First-principles data

At the AM05 level, a neutral Vac_Hf center in ferroelectric orthorhombic HfO2 (supercell of 24 atoms) (remark: doubtful) shows a total magnetization of the cell of 4 Bohr magnetons. According to PW91, a nanosheet of AsSbSeTe2 (space group R3m, #160) (3-layer slab) (remark: doubtful) has an electron affinity χ of 4.15 eV.